When Na2TeO3 (space group Pma2) (+1.5% uniaxial strain along [100]) is calculated with DFT (r2SCAN) (remark: doubtful: it includes the strain energy of another functional's geometry), the energy relative to the unstrained structure is 2.203 meV per atom.
We ran PET-MAD-S 1.6 (machine-learned potential) on monoclinic Al₄ScYN₆ (space group Cm, #8) ((001) biaxial strain, ε_∥ = +1.5%, ε_⊥ = 0) and found that its energy relative to the unstrained structure is 6.892 meV per atom and its average in-plane normal stress (+ tensile, − compressive) is 6.949 GPa.